Calculated properties

Within HSE06, oxygen-site bromine (BrO) in Ge2 N2 O1 in Cmc2₁ (12.5% Br doping) is found to have a calculated largest gap near E_F of 3.864 eV and a calculated HOMO-LUMO gap of 0.000 eV. The (11-20) facet of Au1 Pd2 Pt1 in R-3m (11.1 Å slab) was studied in HSE12s, where its calculated band gap E_g equals 0.00 eV. Within MACE-MPA-0 (machine-learned potential), Fe2 Ni5 in C2/c is found to have a bulk elastic modulus of 192 GPa. The (110) facet of Hf3 In4 in P4/mbm (14.3 Å slab) was studied in r2SCAN+SOC (remark: doubtful: it includes the strain energy of another functional's geometry), where its E_surf equals 1.13 J/m^2. Within PBEsol, the (110) facet of Co5 Si1 in P4/mmm (3.6 Å slab) is found to have an E_surf of 2.44 J/m^2. Within HSE06, the (11-20) facet of Co1 La2 Mn1 O6 in R-3 (8.2 Å slab) is found to have a highest spin moment of any atom of 2.844 μ_B. Pt7Cu2 in P-31m was studied in r²SCAN, where its bulk elastic modulus equals 248 GPa. Within PBEsol, copper-site palladium (PdCu) (12-fold site) in Al6 Cu7 in R-3m (1 out of 28) (remark: doubtful) is found to have a density of electronic states g(E) within roughly 0.4 eV on either side of the Fermi level of 0.305 states/eV per atom. Within PBEsol, the (001) facet of Mo5 Nb6 Rh1 in Immm (20.3 Å slab) is found to have a work function φ of 4.65 eV. Within WC, the (010) facet of C1 Hf6 N5 in Cmmm (13.6 Å slab) (remark: doubtful: it includes the strain energy of another functional's geometry) is found to have an E_surf of 1.65 J/m^2. Within PET-MAD-S 1.6 (machine-learned potential), As4 Be1 Mg1 Pb1 Sn1 in I-4 is found to have a polycrystalline shear modulus in the Voigt-Reuss-Hill approximation of 28.16 GPa, a Young's modulus (Voigt–Reuss–Hill average) of 72.13 GPa, a second-order elastic constant C11 of 77.39 GPa, a second-order elastic constant C12 of 42.46 GPa, a second-order elastic constant C13 of 42.68 GPa and a second-order elastic constant C33 of 83.18 GPa. Ir3 U1 in Pm-3m was studied in HSEsol, where its density of electronic states g(E) within roughly 0.2 eV on either side of the Fermi level equals 0.693 states/eV per atom and its ⟨v_F⟩ equals 3.611 10⁵ m/s. Within HSE06, a neutral vacant indium site (VIn) (12-fold site) in Ca1 In5 Pd1 in P4/mmm (28-atom supercell, referenced to the pure elements) (remark: doubtful: it includes the strain energy of another functional's geometry) is found to have a formation energy of 1.00 eV. Within optB88-vdW, the (110) facet of Ru3 Sc4 Si1 in P4/mmm (9.1 Å slab) is found to have a calculated band gap E_g of 0.00 eV. Within r²SCAN, scandium-site titanium (TiSc) in B1 Ir6 Sc2 in Fm-3m (1 out of 8) is found to have a lattice constant a of 7.996 angstrom, an average distance from the dopant site to its 12 nearest neighbors of 2.789 angstrom and a change in average atomic volume of -0.559 %. Within TASK, oxygen-site phosphorus (PO) (6-fold site) in 12R-Ba₄CeMn₃O₁₂ (1 out of 36) (remark: not the ground state) is found to have a net μ_spin per cell of 27.98 μ_B and a highest spin moment of any atom of 3.072 μ_B. The (100) facet of Bi1 O4 P1 in Cmcm (7.0 Å slab) was studied in PBEsol, where its E_vac − E_CBM equals 4.20 eV. Ru substituting for Cr in TaCr2 in Fd-3m (1 in 16) was studied in HSE06, where its density of electronic states g(E) within roughly 0.4 eV on either side of the Fermi level equals 0.701 states/eV per atom. Within r²SCAN, C1 O2 Ti6 in P-31m is found to have a density of electronic states g(E) within roughly 0.4 eV on either side of the Fermi level of 0.746 states/eV per atom. Within HSE06, aluminum-site tin (SnAl) (next to 1 C and 3 N) in Al6 C3 N2 in R-3m (1 out of 24) is found to have a calculated largest gap near E_F of 0.703 eV and a calculated HOMO-LUMO gap of 0.000 eV. The (11-20) facet of Cu1 In4 Pt2 in R-3m (6.4 Å slab) was studied in LDA, where its work function φ equals 4.43 eV. Within PBEsol, germanium-site iron (FeGe) in Co2 Ge1 Mn1 in Fm-3m (1 out of 8) is found to have an energy of substitution of 1.14 eV. The (010) facet of Cd4 Mg1 Se5 in Cm (4.3 Å slab) was studied in HSE06, where its calculated smallest valence-to-conduction band gap at the same k-point equals 2.978 eV. Palladium-site cobalt (CoPd) (site 3 of 4) in Ag1 Pd9 Zr2 in P4/mmm (1 out of 18) was studied in r²SCAN, where its density of electronic states g(E) within roughly 0.4 eV on either side of the Fermi level equals 0.474 states/eV per atom, its spin polarization near the Fermi level equals -16.05 %, its net μ_spin per cell equals 1.985 μ_B and its highest spin moment of any atom equals 1.889 μ_B. Within HSE06, Hf substituting for Ti (site 2 of 2) in Ti3NiS6 in P-31c (1 in 12) is found to have an energy of substitution of -0.34 eV. Within HSE06, the (001) surface of CoSi in P21/c (9.0 Å film) is found to have a calculated band gap E_g of 0.00 eV. Neutral oxygen in an interstitial position (Oᵢ) in Bi5 La8 Si1 in I-4 (28-atom supercell, referenced to the pure elements) was studied in r²SCAN, where its formation energy equals -4.95 eV. Within r²SCAN, the (001) facet of Br1 H1 In1 in C2/m (13.4 Å slab) is found to have a calculated band gap E_g of 2.73 eV. Within PBEsol, the (001) facet of C4 Hf5 N1 in I4/m (9.2 Å slab) is found to have an E_surf of 1.90 J/m^2. Within r²SCAN, La substituting for Ti in rutile TiO2 in P42/mnm (6.25% La) is found to have a lattice constant a of 4.647 angstrom, a lattice constant c of 3.018 angstrom, an average distance from the dopant site to its 6 nearest neighbors of 2.315 angstrom and a change in average atomic volume of 4.418 %. The (110) facet of O4 Ti1 V1 in C222₁ (4.6 Å slab) was studied in HSEsol, where its highest spin moment of any atom equals 0.801 μ_B. Within HSE06, a sheet of Tl2HfSe3 in P21/m (2 layers) (remark: doubtful) is found to have an electron effective mass m* of 0.48 m_e.